Computed values

According to r2SCAN meta-GGA, Dy2Ru2GaSi3 (P21/m) has a bulk modulus K of 129 GPa.

At the r2SCAN meta-GGA level, the (11-21) surface of ScNb3Mo2N6 (P-6) shows a specific surface energy of 2.77 J/m2.

At the HSE06 hybrid DFT level, DyY3S6 (P21/m) (remark: 4f levels left out) shows a calculated band gap of 1.38 eV.

At the r2SCAN meta-GGA level, monoclinic Li3In5O9 (Cm) shows a net magnetization of 0.00 Bohr magnetons per atom.

According to r2SCAN meta-GGA, the (10-14) surface of rhombohedral BaYS2 (R-3m) has a specific surface energy of 0.54 J/m2.

According to r2SCAN meta-GGA, monoclinic Sr2La4Al6O16(O2) (Pm) has an atomic volume of 11.2 A^3/atom.

According to r2SCAN+rVV10, rhombohedral Na2SrPbSnTeSe3 (R3m) has a net magnetization of 0.00 Bohr magnetons per atom.

At the RPBE level, the (112) surface of Sc2Ni2In (Immm) shows an adsorption energy of intact N2 (RPBE) of -0.29 eV.

According to rev-vdW-DF2, tetragonal CsAgS (P4/nmm) has an atomic volume of 27.3 A^3/atom.

At the r2SCAN meta-GGA level, TiGe2O6 (Pmn21) shows an atomic volume of 9.7 A^3/atom.

According to r2SCAN+U, of the electrons alone, at long wavelengths, rhombohedral Ca3WO6 (R3) has a refractive index of 1.960 and a birefringence δ of 0.024.

At the r2SCAN+rVV10 level, SrBeSi (P63/mmc) shows an E_f of -0.34 eV/atom.